Simulation summary

3R-zirconium(II) chloride, two-dimensional (2D) nanosheet, 5 layers / HSE06@PBE / calculated band gap 1.33 eV
lonsdaleite (carbon) (No. 194), (10-10) surface, 4.3 Å film, hydrogen-capped / DFT (PBEsol) / ionization potential 3.56 eV